Calculated properties

Task: estimate the r2SCAN+rVV10 on rescaled r2SCAN geometries result for a Cl(i) center in AlN2Ti (I4_1/amd) (Cl_N plus the kicked-out N atom, p_Cl2 = 1 bar, competing compounds not considered) (remark: not checked against measurements; the small cell strains the interstitial, raising its energy).
Answer: base-10 logarithm of the solid solubility of chlorine at 100 °C in atoms per matrix atom -105.4, base-10 logarithm of the solid solubility of chlorine at 400 °C in atoms per matrix atom -60.5 and base-10 logarithm of the solid solubility of chlorine at 800 °C in atoms per matrix atom -39.6